We ran r2SCAN+rVV10 on an F atom (in FN; bonded to N) of reacted NF3 (split into FN (on Si) and 2 × F (on Si)) on Si(100)-(2×1), with one H on each dimer atom (coverage 0.85 per nm²) (remark: other products may be lower) and found that its d(F–N) is 1.47 angstrom and its vertical distance above the highest heavy atom of the adsorbate-free surface is 1.1 angstrom.